First-principles data

When NbIrAl₂ in P4/mmm, No. 123 is calculated with HSE06, the calculated band gap is 0.00 eV.

We ran HSE06 on BeZnS₂ in R3m, No. 160 (-0.8% (0001) biaxial strain) and found that its calculated band gap is 3.81 eV.

When CdZn₃Se₂Te₂ in Cm, No. 8 (+2.4% (001) biaxial strain) is calculated with HSE06, the a-axis lattice constant is 16.17 Å, the b is 4.362 Å, the unit-cell edge length c is 7.318 Å, the ρ is 5.321 g/cm3, the average nearest-neighbor distance is 2.557 Å and the minimum distance from Cd to its nearest neighbors is 2.677 Å.

We ran HSE06+D3 on TiP₂O₆F₂ in P3̄m1, No. 164 (+1.5% (0001) biaxial strain) (remark: doubtful: two programs disagree under rVV10) and found that its unit-cell edge length c is 5.902 Å.

When rock-salt cadmium sulphide (+1% biaxial strain in (110), no Poisson relaxation) is calculated with LDA, the calculated band gap is 0.00 eV. In the lab, unstrained CdS (P63mc) shows a band gap of 2.41 eV.

We ran ωB97X on Sc₂MgO₄ in R3m, No. 160 and found that its calculated band gap is 9.75 eV.

We ran HSE06 on Cu₅AgSi in P4/mmm, No. 123 and found that its bulk modulus is 112 GPa.

We ran r²SCAN on BaMg₂AuZn in I4mm, No. 107 and found that its calculated band gap is 0.00 eV.